{"compound": "Pt₆Be₂Al₇", "space_group": "C2/m, #12", "method": "r2SCAN", "ΔEf [eV atom⁻¹]": -0.91}
{"compound": "Sc₂MoB₆", "space_group": "R-3m, #166", "method": "PBE", "magnetic moment per atom [μ_B/atom]": 0.00}
{"compound": "Mn4SeS3", "space_group": "P3m1", "method": "r2SCAN", "magnetic moment per atom [μ_B/atom]": 0.00}
{"compound": "Na₂La₂V₃O₁₀", "space_group": "I4/mmm, #139", "method": "r2SCAN+U", "calculated bandgap [eV]": 0.97}
{"compound": "CsCrO₂", "space_group": "Pnma, #62", "method": "r2SCAN", "average volume per atom [Å³ per atom]": 18.8}
{"compound": "NaLu₃ZnO₆", "space_group": "R-3c, #167", "method": "r2SCANh", "average volume per atom [Å³ per atom]": 11.5}
{"compound": "Na₃GdBr₆", "space_group": "R-3, #148", "method": "r2SCAN+rVV10", "average volume per atom [Å³ per atom]": 30.7}
{"compound": "RbGaSe₂", "space_group": "I-42d, #122", "method": "r2SCAN+rVV10", "magnetic moment per atom [μ_B/atom]": 0.00}